According to HSE06+D3(BJ), S4 V1 Zr1 (Cm, no. 8) has a calculated bandgap of 0.0 eV.

At the LDA level, Sc2 Zn1 (Cmcm, no. 63) shows a calculated bandgap of 0.0 eV.

At the PET-MAD-S 1.6+D3(BJ) (machine-learned potential) level, Al1 Ga3 Ge2 Rb4 Si2 (Imm2, no. 44) (uniaxial strain ε = +1.6% along [001]) shows an E<sub>strain</sub> of 2.264 meV atom⁻¹ and a σ (uniaxial, tension positive) of 1.511 GPa.

At the r2SCAN level, Cd1 Hg3 Te4 (P-43m, no. 215) shows a highest phonon frequency at q = 0 for the cell used in the calculation of 140.2 cm-1 and a ΔH<sub>mix</sub> relative to CdTe (F-43m) and HgTe (F-43m) of 4.180 meV atom⁻¹.

At the DD-r2SCANH+SOC level, Ba3Al3Ge2SbO14 (P321) shows a calculated bandgap of 7.2 eV.

According to HSE06, B2 NiAl (Pm-3m) (+6.75% shear strain between [001] and [110]) (remark: without LO-TO splitting) has an ω<sub>max</sub>(Γ) of 339 cm-1.

According to PBEsol, Al1 Ca2 Si1 (Cmcm, no. 63) (remark: without LO-TO splitting) has an ω<sub>max</sub>(Γ) of 354 cm-1.

At the PET-OMAD-S (machine-learned potential) level, Be3 Se1 Te3 Zn1 (Pm, no. 6) ((100) biaxial strain, ε = -1%) shows an E<sub>strain</sub> of 1.964 meV atom⁻¹ and an average in-plane stress (tensile positive) of -1.409 GPa.